First-principles data

rVV10 run on UO₂H₂ (space group R3̄m) (remark: without LO-TO splitting) finished: highest zone-center phonon = 1151 cm⁻¹
r2SCAN run on VSn (space group P6/mmm) finished: volume = 19.7 Å³ per atom